{"compound": "clean TiN (100) facet", "system": "reaction [C5H7O2]* + RuCpEt(CO)2 → [C5H7O2]Ru(C5H5)Et(CO)* + CO (RuCpEt(CO)2 = dicarbonyl(cyclopentadienyl)(ethyl)ruthenium) at a full inhibitor layer of acetylacetone (enol) (bound by Hacac → C5H7O2* + ½ H2; 3.4 per nm²), less one molecule per cell,, at a gas pressure of 10 Pa, in a 1.78 nm² simulation cell", "method": "transition-state theory on optB88-vdW//r2SCAN+rVV10", "remark": "not checked against measurements; from a constrained structure, not a true saddle; its electronic state is in doubt; other bonds change too; the final products' energy is unknown; with estimated vibrations", "log₁₀ of the net reaction rate per surface site (s⁻¹) at 150 °C, side reactions ignored": -32.5, "log₁₀ of the net reaction rate per surface site (s⁻¹) at 250 °C, side reactions ignored": -26.7, "log₁₀ of the net reaction rate per surface site (s⁻¹) at 350 °C, side reactions ignored": -22.7}
{"compound": "La2O3(0001) (hexagonal, hydroxylated, 10.0 OH/nm²)", "system": "Mo(CO)6 adsorbed, surface cell area 1.20 nm²", "method": "optB88-vdW//r2SCAN+rVV10", "remark": "not checked against measurements; a lower, reacted state exists; the slab has a lower form; the surface has many forms, and lower ones may exist", "molecular ΔE_ads (negative for binding) [eV]": -0.57}
{"compound": "hydrogen-terminated silicon (110) surface with one H atom on each topmost Si", "system": "reaction Si-H* + Ru(dmbd)(CO)3 → Si-Ru(CO)3(dmbd·H)* (Ru(dmbd)(CO)3 = tricarbonyl(2,3-dimethylbutadiene)ruthenium), at a gas pressure of 10 Pa, in a 1.25 nm² simulation cell", "method": "transition-state theory on optB88-vdW//r2SCAN+rVV10", "remark": "r2SCAN+rVV10 missed its lab check on sticking probabilities; with estimated vibrations", "log10 of the rate constant from the adsorbed state in s⁻¹ at 250 °C": -0.7}
{"compound": "bare TaN(100) (cubic, distorted)", "system": "reaction SiMe3(NMe2) → SiMe3* + NMe2* (SiMe3(NMe2) = (dimethylamino)trimethylsilane), at a gas pressure of 10 Pa, in a 1.54 nm² simulation cell", "method": "transition-state theory on rev-vdW-DF2//r2SCAN+rVV10", "remark": "this method missed its lab check on sticking probabilities; a structure isn't fully relaxed; its electronic state is in doubt; the ideal slab's distortion is peculiar to this cell; the product can fall back, so it assumes a further step that takes 1 s; the saddle may be that of another motion", "log₁₀ of the net reaction rate per surface site (s⁻¹) at 150 °C, side reactions ignored": -1.5, "log₁₀ of the net reaction rate per surface site (s⁻¹) at 250 °C, side reactions ignored": -4.1, "log₁₀ of the net reaction rate per surface site (s⁻¹) at 350 °C, side reactions ignored": -5.8, "log₁₀ of the net reaction rate per surface site (s⁻¹) at 450 °C, side reactions ignored": -7.0}
{"compound": "disordered RuO2 on Ru(0001) with an OH density of 3.8 nm⁻² (ruthenium native-oxide model)", "system": "inhibitor layer of pyridine (bound by pyridine → pyridine*), surface cell area 1.57 nm²", "method": "optB88-vdW//r2SCAN+rVV10", "remark": "r2SCAN+rVV10 missed its lab check on layers' densities and losses; its electronic state is in doubt; one more molecule would fit; one patch of a glass that a learned potential made", "areal density at saturation (limit: no sites left, or further molecules bound more than 0.5 eV less strongly than the first) [molecules per nm²]": 1.9}
{"compound": "clean tungsten (110) surface", "system": "MoCl5 adsorbed on a full inhibitor layer of (3-aminopropyl)triethoxysilane (bound by APTES → SiC7H18NO2* + C2H5O*; 1.3 per nm²), surface cell area 1.48 nm²", "method": "r2SCAN+rVV10", "remark": "the adsorbed precursor is ionized, so this holds only at about one per cell; the reference layer relaxed to a lower form", "closest approach of the molecule's Mo to any inhibitor H atom [Å]": 3.02, "Mo height of the precursor above the pristine layer's top heavy atom [Å]": 0.9, "net Bader charge of the adsorbed molecule [e]": -0.90}
{"compound": "amorphous SiO2 with 4.1 OH/nm²", "system": "reaction C10H23Si* + H2 → C10H24Si + H* at a full inhibitor layer of (dimethylamino)dimethyl(octyl)silane (bound by SiMe2(nOct)(NMe2) + H* → SiC10H23* + C2H7N; 2.8 per nm²), surface cell area 1.45 nm²", "method": "optB88-vdW//r2SCAN+rVV10", "remark": "r2SCAN+rVV10 missed its lab check on layers' densities and losses; one patch of a glass that a learned potential made; the reference surface relaxed to a lower form; the slab has a lower form", "reaction energy from the separated reactants to the adsorbed products [eV]": 0.93, "reaction energy to the fully separated products, referenced to the separated reactants [eV]": 2.49, "ΔE_des (gaseous product) [eV]": 1.55}
{"compound": "amorphous HfO2 with 6.7 OH per nm² after the reaction O-H* + Ru(C6H6)(chd) → O-Ru(C6H6)(chd·H)*", "system": "reaction Ru(C6H6)(chd·H)* + H2 → Ru(chd·H)(H2)* + C6H6 (with the co-reactant's H-H bond parted), surface cell area 1.19 nm²", "method": "r2SCAN+rVV10", "remark": "a structure isn't fully relaxed; one patch of a glass that a learned potential made", "newly formed Ru-H bond length in the product [Å]": 1.55}